At the the Bethe-Salpeter equation (on r2SCAN's bands) level, Y2Ge2O7 (space group C2/m) (gap: G0W0) shows a binding energy of the lowest singlet exciton by the Bethe-Salpeter equation of 0.618 eV, a height of the first bright exciton above the lowest singlet of 0.000 meV, a separation of the lowest singlet from the first that isn't dark of 0.000 meV, a total oscillator strength of the first bright exciton of 0.73 per nm³ and a best-polarised oscillator strength of the first bright exciton of 2.2 per nm³. According to HSE06, orthorhombic CsInWO₄BrCl (space group No. 64) has a calculated band gap of 4.83 eV.